Si transport along the Σ7 symmetric tilt grain boundary of fcc Ir (boundary plane (321), tilt axis [-111]) | DFT-r2SCAN (remark: this method missed its lab check) | energy of the substitutional Si above the most stable state of Si there: 0.00 eV | energy of the pair of substitutional Si and a vacancy on Ir sites above the most stable state of Si there: 1.09 eV | energy of the Si interstitial or interstitialcy above the most stable state of Si there: 0.22 eV
diffusion of Si along the (11-23)[1-100] symmetric tilt GB in hcp Ru | DFT-PBEsol (remark: the same calculation in r2SCAN missed its lab check) | energy of the substitutional Si above the most stable state of Si there: 0.00 eV | energy of the pair of substitutional Si and a vacancy on Ru sites above the most stable state of Si there: 1.46 eV | energy of the Si interstitial or interstitialcy above the most stable state of Si there: 0.77 eV